Computed values

LaGa2Ge (P4/mmm) was studied in r²SCAN, where its wavelength (dip in reflectance) equals 690 nm and its reflectance (dip in reflectance) equals 70 %.
Within r²SCAN, Mg3MoPd12 (P4/mmm) is found to have a wavelength (dip in reflectance) of 570 nm and a reflectance (dip in reflectance) of 58 %.
PRh2Sr3 (R-3c) was studied in r²SCAN, where its wavelength (dip in reflectance) equals 560 nm and its reflectance (dip in reflectance) equals 38 %.
Within r²SCAN, Al4LaZr (F-43m) is found to have a wavelength (dip in reflectance) of 520 nm and a reflectance (dip in reflectance) of 57 %.
YCu3Ni4O12 (Im-3) was studied in r²SCAN+U, where its wavelength (dip in reflectance) equals 520 nm and its reflectance (dip in reflectance) equals 23 %.
Within r²SCAN, MgHf2Pt3 (Imma) is found to have a wavelength (dip in reflectance) of 410 nm and a reflectance (dip in reflectance) of 28 %.
La2OScSn (P4/mmm) was studied in r²SCAN, where its wavelength (dip in reflectance) equals 450 nm and its reflectance (dip in reflectance) equals 44 %.
Within r²SCAN, τ-boride B6Ni21Ta2 is found to have a wavelength (dip in reflectance) of 690 nm and a reflectance (dip in reflectance) of 53 %.
cubic Laves phase Co2Lu was studied in r²SCAN, where its wavelength (dip in reflectance) equals 400 nm and its reflectance (dip in reflectance) equals 49 %.
BaLa2O5Sc (Immm) was studied in r²SCAN, where its wavelength (dip in reflectance) equals 490 nm and its reflectance (dip in reflectance) equals 11 %.
CuNi3Sc2Si4 (P-4m2) was studied in r²SCAN, where its wavelength (dip in reflectance) equals 650 nm and its reflectance (dip in reflectance) equals 42 %.
Ga5InRh6 (Cmmm) was studied in r²SCAN, where its wavelength (dip in reflectance) equals 400 nm and its reflectance (dip in reflectance) equals 42 %.
Within r²SCAN, N8Sc3Zr5 (R-3m) is found to have a wavelength (dip in reflectance) of 460 nm and a reflectance (dip in reflectance) of 3 %.
Within r²SCAN, Ag2In2Mg (Pmmn) is found to have a wavelength (dip in reflectance) of 630 nm and a reflectance (dip in reflectance) of 65 %.
EuIn2 (P63/mmc) was studied in r²SCAN, where its wavelength (dip in reflectance) equals 420 nm and its reflectance (dip in reflectance) equals 56 %.
NbRh4Sc3 (P4/mmm) was studied in r²SCAN, where its wavelength (dip in reflectance) equals 420 nm and its reflectance (dip in reflectance) equals 36 %.
Within r²SCAN+rVV10, LaSbAs2 (Cm) is found to have a wavelength (dip in reflectance) of 400 nm and a reflectance (dip in reflectance) of 47 %.
Within r²SCAN, GaRh2Zr (Fm-3m) is found to have a wavelength (dip in reflectance) of 530 nm and a reflectance (dip in reflectance) of 35 %.
BaPt2Zn4 (P42/mnm) was studied in r²SCAN, where its wavelength (dip in reflectance) equals 680 nm and its reflectance (dip in reflectance) equals 51 %.
AgBa2Ga4Sn3 (P-4m2) was studied in r²SCAN, where its wavelength (dip in reflectance) equals 620 nm and its reflectance (dip in reflectance) equals 54 %.
Within r²SCAN, Co2H12Yb3 (P-3m1) is found to have a wavelength (dip in reflectance) of 680 nm and a reflectance (dip in reflectance) of 9 %.
Au4SrTe (F-43m) was studied in r²SCAN, where its wavelength (dip in reflectance) equals 500 nm and its reflectance (dip in reflectance) equals 41 %.
Within r²SCAN, AgMg8Sc2 (P4/mmm) is found to have a wavelength (dip in reflectance) of 580 nm and a reflectance (dip in reflectance) of 57 %.
La4YAg5 (P4/mmm) was studied in r²SCAN, where its wavelength (dip in reflectance) equals 560 nm and its reflectance (dip in reflectance) equals 45 %.
La3YSe4 (Cmmm) was studied in r²SCAN+rVV10, where its wavelength (dip in reflectance) equals 400 nm and its reflectance (dip in reflectance) equals 7 %.
Within r²SCAN+rVV10, La3PS2 (P-3m1) is found to have a wavelength (dip in reflectance) of 640 nm and a reflectance (dip in reflectance) of 7 %.
Within r²SCAN, In2PdPt (Fm-3m) is found to have a wavelength (dip in reflectance) of 610 nm and a reflectance (dip in reflectance) of 39 %.
HfRh2Yb (P4/mmm) was studied in r²SCAN, where its wavelength (dip in reflectance) equals 420 nm and its reflectance (dip in reflectance) equals 35 %.
Sb18Zr11 (I-42d) was studied in r²SCAN, where its wavelength (dip in reflectance) equals 650 nm and its reflectance (dip in reflectance) equals 47 %.
Ga6InMg (Pmm2) was studied in r²SCAN, where its wavelength (dip in reflectance) equals 490 nm and its reflectance (dip in reflectance) equals 79 %.
AuBe (P213) was studied in r²SCAN, where its wavelength (dip in reflectance) equals 480 nm and its reflectance (dip in reflectance) equals 47 %.
Hf5P6Sc (C2/m) was studied in r²SCAN, where its wavelength (dip in reflectance) equals 600 nm and its reflectance (dip in reflectance) equals 35 %.